With r²SCAN on HSE06 geometries, we obtain for interstitial K in alpha-quartz SiO2 (P3221) (charge 0, spin 1/2, about C1 symmetry, nucleus: O with 2 Si at 1.60 to 1.62 Å, 3.32 Å from the atom with the most spin) (remark: this charge is never the stable one) a ¹⁷O quadrupole coupling constant of -5.19 MHz and a net spin within the atom's Voronoi cell of 0.013 electrons.

With HSE06, we obtain for the Al-Se pair (AlSi–SeSi) in diamond cubic silicon (Fd-3m, no. 227) (charge 0, spin 1/2, about C3v symmetry, nucleus: Si with 3 Si at 2.34 Å and 1 Se at 2.50 Å, with the most spin, mean of 3 alike) (remark: probably depends on the cell's size; the isotropic part lacks core polarization) a smallest-magnitude principal value of the ²⁹Si hyperfine tensor of -16.5 MHz, a ²⁹Si A-tensor principal component of second-largest magnitude of -16.7 MHz and a ²⁹Si HF tensor principal value Aii (largest in magnitude) of -55.1 MHz.

Calculations on C2H4 adsorbed on bare θ-TaN(0001), ending in Ta (coverage 1.12 per nm², intact) with rev-vdW-DF2 (remark: the same calculation in r2SCAN+rVV10 missed its lab check; the surface is metastable, as it has a lower form) yield a ΔE_ads (negative means binding) of -2.50 eV.

With rev-vdW-DF2, we obtain for the adsorption system SiH2OC(CH3)(CHC(CH3)(O)) on ruthenium (10-11) (remark: some starts fell apart, so it may be short-lived) a net QTAIM charge on the adsorbate of -0.66 e, a ΔΦ upon adsorption (1 adsorbate per 0.93 nm²) of -0.91 eV and a top harmonic vibrational frequency of the adsorbed species of 3039 cm⁻¹.

Calculations on cleavage of the Si-N bond of SiF3-N(SiH3)2, a cluster model of Si3N4, by ethanoic acid in aqueous solution (3 further explicit waters, etchant at 1 mol/L, associative path) with ωB97M-V/C-PCM//B3LYP-D4 (remark: this method missed its lab check) yield a ΔGRC relative to isolated reactants (T = 25 °C) of 36.5 kJ mol⁻¹, a ΔG of the first intermediate (adduct) vs. separated reactants at 25 °C of 20.9 kJ mol⁻¹, a ΔG(separated reactants → adduct Int2) at 25 °C of 23.8 kJ mol⁻¹, a free energy of the third transition state (2 hydrogen transfers) relative to the isolated reactants at 25 °C of 55.7 kJ mol⁻¹, a Gibbs energy of the third reaction intermediate (adduct) minus the summed Gibbs energies of the individual reactants at 25 °C of 17.1 kJ mol⁻¹ and a Gibbs energy of the fourth transition state relative to the separated reactants (Si-O forms and 3 H transfers, 25 °C) of 45.8 kJ/mol.

Calculations on F on S's site in free-standing monolayer WS2 (2H) under 2% biaxial compression with HSE06 (remark: not checked against measurements) yield an E_f(q=0), references F2 gas and α-S of -0.01 eV.

Calculations on Ar_i diffusion in cubic gallium(III) phosphide (path: the lowest for long-range travel, charge 0) with PBEsol (remark: not checked against measurements) yield a migration energy of 0.81 eV, an activation volume for migration (positive when the barrier increases with pressure) of 2.7 Å3, a dE_m/dε for in-plane biaxial strain, (001) plane (ε > 0 in tension, min. over orientations) of -16 meV/%, a strain derivative of the migration barrier for biaxial strain in the (001) plane (tensile positive), maximum over orientations of -15 meV/%, a (∂Em/∂ε)_min over orientations, uniaxial stress along [110], tension positive of -57 meV/% and an upper limit over orientations of the slope of hopping barrier versus tensile strain, uniaxial loading along [110] of 43 meV/%.

With r²SCAN+rVV10, we obtain for the (11-20) face of 4H-SiC, initially bare, after uptake of 14.9 O per square nanometre (1.07 nm² cell) (remark: a lower structure may exist; a rebuilt layer, which a real surface needn't reach) a number of cleaved back bonds in the supercell of 24.

With r²SCAN+rVV10 on rescaled rev-vdW-DF2 geometries, we obtain for outward O diffusion at ZrSi2(021) (Si-terminated) (axes c < a < b, the most weakly bound atom of an adsorbed layer of 4.9 O atoms/nm² (3 per cell), with the others left on the surface, from its most stable site 2.58 to 5.16 Å deep to that up to 2.58 Å deep) (remark: not checked against measurements) a zero-point-exclusive overall barrier height of 0.59 eV.

Calculations on a Mo(110)/monoclinic HfO2(010)/Mo(110) heterostructure with 5.6 added O atoms per nm² and Sr replacing one Hf atom (2.9 Å from the electrode's outer plane at interface 1, at a site bonded to 7 O, 9.4×10¹³ per cm²) with LAK (remark: one site in one model; not checked against measurements) yield a defect formation energy with EF at the electrode's Fermi level, referenced to bulk fcc Sr and hcp Hf of 1.94 eV.

Calculations on an O atom (bonded to 1 Ga and 2 Zn; to 1 Ga and 3 Zn without the defect; 3.29 Å from the defect) at an O vacancy holding one H (charge +1; as H on metal; the missing O was bonded to 3 Ga; nearest metals Ga at 1.8 Å, Ga at 1.9 Å, Ga at 2.5 Å, Zn at 3.4 Å and Zn at 3.6 Å) in amorphous GaZnO_x (Ga/Zn = 1/2) with r2SCAN (remark: not checked against measurements; a learned potential made the glass; includes a lasting rearrangement of the glass; without the cell's charged background, about 0.2 eV higher per unit of positive charge; with the core hole its sign may differ) yield an initial-state oxygen 1s core-electron binding energy minus its mean value in the film without defects of -0.06 eV and an initial-state ΔBE(O 1s) vs. the same atom without the defect of -0.25 eV.

Calculations on the aqueous cleavage of the Si-O bond of Si(OH)3-OGe(OH)3 (a cluster model of SiGe's oxide) by two HF (3 further explicit waters, etchant at 1 mol/L, its parts already together, associative path) with ωB97M-V/SMD//B3LYP-D4 (remark: this method missed its lab check) yield a ΔGRC relative to isolated reactants (T = 25 °C) of 23.3 kJ mol⁻¹, a ΔG_TS1 relative to the sum of the isolated reactants (Si–F bond making, T = 25 °C) of 51.0 kJ mol⁻¹, a Gibbs free energy of the intermediate (adduct) relative to the separated reactants at 25 °C of 30.7 kJ mol⁻¹, a relative Gibbs energy of TS2 (Si-O cleavage and H transfer, 25 °C, separated reactants = 0) of 37.5 kJ mol⁻¹ and a Gibbs free energy of the product complex relative to the separated reactants at 25 °C of -1.6 kJ mol⁻¹.